compound; symmetry; system; experimental value; method; remark; calculated Eg (direct) [eV]
hexagonal LiInO2; P-6m2, #187; at 4 GPa, started as P-6m2; -; WC; -; 0.834
GeBi2Sb2Se7; P3m1; -; -; DFT (LDA); doubtful: the gap is so narrow that the bands may be crossed or inverted; 0.029
trigonal YAl2N3; P-3m1, #164; -; -; HSEsol; -; 2.550
cubic RbZnF3; Pm-3m, #221; on the lattice of RbCdF3; -; HSEsol; -; 5.872
monoclinic In3GaN4; Cm, #8; -; -; SCAN; -; 0.272
orthorhombic Hf2ZrTiO8; Pmm2, #25; +3% uniaxial strain along [100]; -; DFT (PBE); -; 2.334
SnSi4C5; P3m1; -; -; PBE0@PBE; -; 3.880
3C-SiC; -; -; smallest direct gap 6.0 eV (cubic, 300 K); GW (G0W0 from LDA); -; 5.735